DFT results

DFT (r2SCAN) gives Mn diffusing by the vacancy mechanism in RuAl (ruthenium aluminide) (space group Pm-3m) (Ru sublattice, paired with V_Ru, rich limits at the elemental references or the onset of spontaneous vacancy formation, other compounds not considered) (remark: this method missed its lab check; an upper bound; diffusion in real samples may be far faster) an activation energy of diffusion with equilibrium vacancies (Ru-rich) of 3.93 eV and an activation energy of diffusion with equilibrium vacancies (Al-rich) of 2.51 eV.
transition-state theory on optB88-vdW//r²SCAN+rVV10 gives (cyclopentadienyl)tris(dimethylamido)hafnium adsorbed on a full inhibitor layer of ethanol (bound by EtOH → C2H5O* + ½ H2; 6.7 per nm²) on clean W(110) (in-plane cell area 1.48 nm²) (remark: not checked against measurements; with estimated vibrations) a Arrhenius activation energy of molecular desorption (250 °C) of 0.86 eV, a log10 of the rate constant of molecular desorption in s⁻¹ (150 °C) of 8.9, a log10 of the rate constant of molecular desorption in s⁻¹ (250 °C) of 10.9 and a log10 of the rate constant of molecular desorption in s⁻¹ (350 °C) of 12.2.
RPBE on r²SCAN geometries gives amorphous TaC with one tantalum atom removed (avg. over sites) (remark: not checked against measurements; a learned potential made the glass; sites were chosen for an easy hop of the host's atom) a formation energy (against bulk Ta) of 2.95 eV.
HSE06 on r²SCAN geometries gives a hydroxyl's O at interstitial H (charge +1) in amorphous indium gallium zinc oxide with an atomic ratio of In:Ga:Zn = 4:2:3 (remark: such values missed their lab check; a learned potential made the glass; some sites aren't minima in HSE06; some sites include a lasting rearrangement of the glass) a size of the quadrupole coupling C_Q of ¹⁷O (mean over the 6 sites where it's bonded to 1 In and 2 Zn) of 5.49 MHz.
PBEsol + Boltzmann transport with a constant mean free path gives La6Pd13Zn4 (space group Im-3m) (r2SCAN-relaxed structure) (remark: the same calculation in r2SCAN missed its lab check) an apparent carrier density from the size of the mean Hall coefficient at 295 K of 1.57 ×10²² cm⁻³ and a Hall mobility at 295 K per nm of mean free path of 1.40 cm²/(V s).
DFT (r2SCAN) predicts that Al0.67Sc0.33N (wurtzite), Y content 8.33% of cation sites ((0001) film, in-plane biaxial strain -2%, a single quasi-random Al28Sc16Y4N48 configuration) (remark: the same calculation in r2SCAN+rVV10 missed its lab check) has an electromechanical coupling kt² of 12.0 %.
RPBE//rev-vdW-DF2 gives cyclo[CH(SiCl)CHCHCHCH]* on Si-terminated TaSi2(10-12) (remark: the same calculation in rev-vdW-DF2 missed its lab check) a formation energy (against HCl(g), SiH4(g), CH4(g) and H2(g)) of 5.88 eV.
LC-ωPBE-D3(BJ)/SMD//B3LYP-D4 with no outer waters gives the complexation reaction [Cu(CN)(H2O)3] + CN⁻ → [Cu(CN)2(H2O)2]⁻ + H2O in water (ligand, in any protonation state: cyanide) (remark: the same calculation in ωB97M-V/SMD missed its lab check; the method's mean absolute error on like measurements is 8.8 log units) a log10 of the binding constant at 25 °C of 15.2.
ωB97M-V/SMD//B3LYP-D4 with no outer waters gives the anation of aqueous [WF5(H2O)] by F⁻ to give [WF6]⁻ and H2O (remark: this method missed its lab check; the method's mean absolute error on like measurements is 8.1 log units) a log10 of the binding constant at 25 °C of 24.1 and a standard Gibbs energy of reaction at 25 °C of -137.3 kJ/mol.
transition-state theory on rev-vdW-DF2//r²SCAN+rVV10 predicts that tricarbonyl(trimethylenemethane)ruthenium adsorbed on a full inhibitor layer of (dimethylamino)trimethylsilane (bound by SiMe3(NMe2) → SiC3H9* + C2H6N*; 1.3 per nm²) on bare C54-TiSi2(001) (1.57 nm² cell) (remark: not checked against measurements; the slab has a lower form; with estimated vibrations) has a log10 of the rate constant of molecular desorption in s⁻¹ (150 °C) of 12.9.
B3LYP-D4/C-PCM gives the second intermediate in the aqueous cleavage of the B-O bond of B(OH)2-OSi(OH)3 (a cluster model of borosilicate glass) by water (helped by ethylenediamine) (3 further explicit waters, etchant at 1 mol/L, associative path; at this point: adduct) a B-O distance (bond to the leaving group) of 1.487 Å.
r²SCAN+rVV10 predicts that the reaction Si-H* + BCl3 → Si-BCl2* + HCl (ligand exchange on a hydrogen-ended surface) on (111)-oriented silicon with H termination (1 H per surface Si) (A_cell = 1.15 nm²) has a change in the cell's outward dipole (at the transition state, from the surface before the step) of -0.30 e Å, a Hirshfeld charge of the reacting Si atom (at the transition state) of 0.05 e, a Hirshfeld charge of the reacting H atom (at the transition state) of 0.01 e, a Hirshfeld charge of the reacting B atom (at the transition state) of 0.07 e, a Hirshfeld charge of the reacting Cl atom (at the transition state) of -0.08 e and a change in the cell's outward dipole (after the step, with any gaseous product gone, from the surface before the step) of -0.06 e Å.